DFT results

molybdenum disilicide (No. 139), (001) cleavage with Ru replacing Mo atoms at the fracture plane, C11b structure, 2.44 Ru per nm² or 1 per 4 primitive cells of the plane, neutral cell, cut between atomic planes 1.33 Å apart, with Si outermost on both sides by r²SCAN+rVV10 on r²SCAN geometries (remark: not checked against measurements) -> E_seg per Ru atom (bulk → relaxed cleavage surface, negative values weaken cohesion) -0.79 eV, relative change in relaxed work of separation with respect to the pure crystal -5.6 %, Griffith work of fracture after relaxation (both fracture surfaces together) 5.17 J/m²